When an As dangling bond (back-bonds to one As, one Ga and one In) near Al2O3 on In0.5Ga0.5As(001) with an As-terminated surface (1.4 Å into the In0.5Ga0.5As from interface 2, the lower As-terminated (001) face of In0.5Ga0.5As against Al2O3, total charge 0, reaction: As-H → H in one of that atom's back bonds) is calculated with HSE06 (remark: one path at one site in one model; the bonds that change differ from those named; the reactants have a lower arrangement; not checked against measurements), the E_a,fwd is 0.67 eV and the reaction energy is -0.82 eV.